Simulation summary

DFT-r2SCAN predicts that LaTaON2 (space group P21/c) has a volume of 13 Å³/atom.
DFT-r2SCAN predicts that hexagonal GaHf$_4$C$_2$As (space group P$\bar{6}$m2) has a permittivity at 633 nm (ε1) of 1.5 and a permittivity at 633 nm (ε2) of 15.
DFT-r2SCAN predicts that cubic OsSmBa$_2$O$_6$ (space group Fm$\bar{3}$m) has a mean Bader basin volume (Ba) of 23.2 Å³, a mean Bader basin volume (Sm) of 14.4 Å³, a mean Bader basin volume (Os) of 10.5 Å³ and a mean Bader basin volume (O) of 13.5 Å³.
r2SCAN+rVV10 gives BaCa5Te6 (space group C2/m) a mean Bader charge (Ba) of 1.37 e, a mean Bader charge (Ca) of 1.49 e and a mean Bader charge (Te) of -1.47 e.
DFT-r2SCAN predicts that rhombohedral ordered Mg$_{0.5}$Zn$_{0.5}$Se$_{0.5}$S$_{0.5}$ (space group R3m) has a distance to the next valence band of 0.00 eV.
DFT-r2SCAN predicts that hexagonal GaZnLa (space group P6$_3$/mmc) has an interband ε2 (3 eV) of 9.2 and an interband ε2 (5 eV) of 11.
DFT-r2SCAN predicts that orthorhombic Ru$_3$NbY$_2$ (space group Cmmm) has a field gradient Vzz (Nb) of 0.51 ×10²¹ V/m², a field gradient's asymmetry (Nb) of 0.13, a quadrupole coupling size (Nb) of 3.96 MHz and a highest NQR line (Nb) of 0.659 MHz.
r2SCAN+rVV10 predicts that Mg2In2Se5 (space group P-3m1) has an electron density of states mass of 0.15 m_e, an effective density of conduction states at 300 K of 1.4e+18 per cm³, a distance to the next conduction band of 0.94 eV, a hole mass of 2.0 m_e, a hole density of states mass of 5.9 m_e and an effective density of valence states at 300 K of 3.6e+20 per cm³.